DFT results

Crystal & System & Method & Remark & Result \\
\hline
hydroxylated monoclinic HfO2(001), with 7.6 bridging OH per nm² & Zn atom (in C2H5Zn; bonded to C, and to 3 O of the surface) of the adsorbed product of the step O-H* + ZnEt2 → O-ZnEt* + C2H6, coverage 0.95 per nm² & PBEsol ΔSCF on r2SCAN+rVV10 geometries & not checked against measurements; the product may have lower forms & core-level Zn 2p3/2 binding-energy shift relative to Zn bonded to 2 C in gaseous ZnEt2 -2.08 eV \\
ZnO(0001) (wurtzite, hydroxylated, 5.6 bridging OH/nm²) & Zn atom (in HOZn; bonded to O, and to 2 O of the surface) of the adsorbed product of the step O-ZnEt* + OH → O-Zn(OH)* + Et (earlier: ZnEt2 binds at O-H and loses Et as C2H6), adsorbed at a surface density of 0.92 × 10¹⁴ per cm² & HSE06 ΔSCF on r2SCAN+rVV10 geometries & not checked against measurements; the slab has an unscreened polarization field; the product may have lower forms & core-level Zn 2p3/2 binding-energy shift relative to Zn bonded to 2 C in gaseous ZnEt2 -3.25 eV \\
bare zinc-blende ZnS(110) & surface Zn atom (bonded to 3 S, and to O of the adsorbate; 0.3 Å below the adsorbate-free surface's top heavy atom) beside intact adsorbed acetylacetone (enol), adsorbed at a surface density of 0.82 × 10¹⁴ per cm² & HSE06 ΔSCF on r2SCAN+rVV10 geometries & its lab check passed, but had no case like this & Zn 2p3/2 binding energy shift relative to the substrate peak -0.06 eV \\
a-InGaZnO$_{4}$ (6.9 OH/nm²) & surface Zn atom (bonded to 4 O; 2.5 Å below the adsorbate-free surface's top heavy atom) beside the adsorbed product of the step O-AlEt2* + H2O → O-AlEt(OH)* + C2H6 (earlier: AlEt3 monomer binds at O-H and loses Et as C2H6), adsorbed at a surface density of 0.86 × 10¹⁴ per cm² & HSE06 ΔSCF on r2SCAN+rVV10 geometries & its lab check passed, but had no case like this; one small patch, and a learned potential made the glass; the surface is metastable, as it has a lower form; the product may have lower forms & Zn 2p3/2 binding energy shift relative to the substrate peak 0.15 eV \\
hydrogen-terminated diamond(111) with one H per top C atom & Zn atom (in C2H5Zn; bonded to C, and to C of the surface) of the adsorbed product of the step C-H* + ZnEt2 → C-ZnEt* + C2H6, adsorbed at a surface density of 1.14 × 10¹⁴ per cm² & PBEsol ΔSCF on r2SCAN+rVV10 geometries & not checked against measurements; the product may have lower forms & core-level Zn 2p3/2 binding-energy shift relative to Zn bonded to 2 C in gaseous ZnEt2 -2.11 eV \\
hydroxylated β-Ga2O3(010), with 5.8 terminal OH and 5.8 bridging OH per nm² & Zn atom (bonded to 4 O of the surface) of the adsorbed product of the step O-H* + O-ZnEt* → (O)2Zn* + C2H6 (earlier: ZnEt2 binds at O-H and loses Et as C2H6), coverage 0.73 per nm² & r2SCAN ΔSCF on r2SCAN+rVV10 geometries & not checked against measurements; the product may have lower forms & core-level Zn 2p3/2 binding-energy shift relative to Zn bonded to 2 C in gaseous ZnEt2 -1.39 eV; initial-state part of the Zn 2p3/2 shift (relative to Zn bonded to 2 C in gaseous ZnEt2) -0.95 eV; final-state (screening) part of the Zn 2p3/2 shift (relative to Zn bonded to 2 C in gaseous ZnEt2) -0.44 eV \\
Si$_{0.5}$Ge$_{0.5}$(100) with Si–OH and Ge–H on every dimer, alternating sides along the dimer row & Zn atom (in C2H5Zn; bonded to C, and to O and Ge of the surface) of reacted ZnEt2 (split into C2H5Zn (on Ge and O) and C2H5 (on Si)), adsorbed at a surface density of 0.82 × 10¹⁴ per cm² & HSE06 ΔSCF on r2SCAN+rVV10 geometries & not checked against measurements; one random arrangement of the alloy; other products may be lower & core-level Zn 2p3/2 binding-energy shift relative to Zn bonded to 2 C in gaseous ZnEt2 -1.92 eV \\